First-principles data

OH-terminated m-ZrO₂(1̄11) (4.5 bridging OH nm⁻²), F atom (bonded to Xe, and to Zr of the surface) of intact adsorbed XeF2, adsorbed at a surface density of 0.75 × 10¹⁴ per cm² / r²SCAN on r²SCAN+rVV10 geometries (remark: at best metastable, as a reacted form is lower) / initial-state Bader charge of F (no core hole): -0.65 e
an O vacancy in amorphous In-Ga-Mg oxide (In:Ga:Mg = 1:1:1), mean over sites, Fermi level at the conduction band minimum, against ½O2 / HISS (remark: a learned potential made the glass; not checked against measurements; at some sites another trap is over 1 eV lower) / charged-state formation energy (q = 0): 4.09 eV